DFT results

Sc3GaO [Pm-3m] by DFT (PBEsol) -> resistivity at 300 K of a square wire 8 nm wide 41.3 μΩ cm
tellurantimony (Sb2Te3), non-spin-polarized by r2SCAN+D4 -> calculated least direct gap 0.36 eV
Dy6NpO12 [R-3, no. 148] by r2SCAN meta-GGA -> bulk modulus 154 GPa
Fe11Co5 [Pm-3m, no. 221] by r2SCAN meta-GGA -> density 8.27 g/cm³, energy above competing phases 10 meV/atom, cohesive energy 4.83 eV/atom, states at Fermi level 0.42 per eV per atom
SrCuMg14O16 [Pmmm, no. 47] by r2SCAN+U -> largest atomic moment 0.67 μB, magnetisation 0.00 T, lead of parallel spins over the best other order -25 meV per magnetic atom
Y10Ga3Bi3 [P-62m, no. 189] by r2SCAN meta-GGA -> energy of formation -0.75 eV/atom
Cu2ZnIn2Se5 [C222_1, no. 20] by HSE06 hybrid DFT -> volume 24.5 Å³/atom
brizziite (NaSbO3) by Meep, on r2SCAN with the gap of HSE06 -> efficiency of a flat lens's zone at 365 nm 36.4 %
Al2Ti5N3 [R-3m, no. 166], (01-18) facet by r2SCAN meta-GGA -> surface energy 2.06 J/m2
Mg2ZnBN3 [P6_3/mmc, no. 194] by r2SCAN meta-GGA -> volume 12.1 Å³/atom
AlS [P6_3/mmc, no. 194] by rev-vdW-DF2 -> density 2.25 g/cm³, energy above competing phases 22 meV/atom
Ba2TaNb4O9 [P4/mmm, no. 123], (2 0 1) facet by r2SCAN meta-GGA -> surface energy 1.43 J/m2
Sr2Sn [Pnma] by r2SCAN with independent particles and HSE06's gap, where absorption reaches 1 per μm (remark: 0.56 eV above the gap) -> photon energy at which absorption reaches 1 per μm 0.82 eV
KNbO(P2O7) [P2_1/c, no. 14] by r2SCAN, of the electrons alone, at long wavelengths -> birefringence 0.097, refractive index 1.649
MgSiO3 [P-1, no. 2] by HSE06 hybrid DFT -> calculated least direct gap 6.37 eV; vs measured: MgSiO3 (enstatite, Pbca): band gap 8.8 eV (300 K, normal-incidence specular reflectance)
La2SnO5 [Pnma, no. 62], (1 1 0) facet by r2SCAN meta-GGA -> surface energy 0.90 J/m2